First-principles data

* interface between W(110) and MgTiO₃(101̄4): r²SCAN+rVV10 with HSE06 band edges n-SBH 0.99 eV
* film of Ta(110) on Sb₂Se₃(100): r²SCAN+rVV10 with HSE06 band edges (remark: this method failed a lab check: a barrier's change between two metals on one substrate) n-SBH 0.65 eV, p-SBH 0.69 eV
* film of Pd₂Si(0001) on hexagonal MoS₂(0001): r²SCAN+rVV10 with HSE06 band edges (remark: this method failed a lab check: a barrier's change between two metals on one substrate) n-SBH 0.48 eV, p-SBH 0.96 eV
* NbO on SiGe(110): r²SCAN with HSE06 band edges (remark: this method failed its lab check) n-SBH 0.98 eV, p-SBH 0.05 eV
* film of a-Ba₀.₇Mg₀.₃O on 4H-SiC: r²SCAN with hybrid band edges (remark: a learned potential made the glass; this method failed a lab check: barrier for electrons) electron barrier height 0.164 eV
* interface between Cu₃Au(111) and MgO(001): r²SCAN+rVV10 with HSE06 band edges n-SBH 4.07 eV
* film of hexagonal YSi₂(112̄0) on AlAs(110): r²SCAN+rVV10 with HSE06 band edges (remark: this method failed a lab check: a barrier's change between two metals on one substrate) n-SBH 0.72 eV, p-SBH 1.26 eV
* film of VN(100) on AlAs(100): r²SCAN+rVV10 with HSE06 band edges (remark: this method failed a lab check: a barrier's change between two metals on one substrate) n-SBH 1.17 eV, p-SBH 0.81 eV
* Pm-3m HoMg(110) on Pnma CaZrO3(010): r²SCAN+rVV10 with HSE06 band edges (remark: this method failed a lab check: a barrier's change between two metals on one substrate; 4f levels left out) n-SBH 0.83 eV, p-SBH 4.80 eV
* W in place of Ni at the interface of NiSi(010) on Si(001), 1.69×10¹⁴ per cm²: DFT-r2SCAN (remark: an idealized interface; this method failed its lab check) ΦBn 0.55 eV, Schottky barrier height to p-type material, φBp 0.23 eV
* interface between Ru(0001) and BeO(112̄0): r²SCAN+rVV10 with HSE06 band edges n-SBH 5.32 eV
* RhGa/AlN(0001̄) contact: r²SCAN with HSE06 band edges (remark: this method failed its lab check) n-SBH 2.77 eV, p-SBH 2.84 eV
* ZrGa₂/Ge(111) contact: r²SCAN with HSE06 band edges (remark: this method failed its lab check) n-SBH 0.33 eV, p-SBH 0.32 eV
* interface between Nb(110) and LaAlO₃(101̄4): r²SCAN+rVV10 with HSE06 band edges n-SBH 1.02 eV
* film of TaIr₃(110) on RuSi(110): r²SCAN+rVV10 with HSE06 band edges (remark: this method failed a lab check: a barrier's change between two metals on one substrate) n-SBH 0.41 eV, p-SBH 0.29 eV
* film of hexagonal C(0001) on ZrSiO₄(100): r²SCAN+rVV10 with HSE06 band edges (remark: this method failed a lab check: a barrier's change between two metals on one substrate) n-SBH 2.02 eV, p-SBH 4.47 eV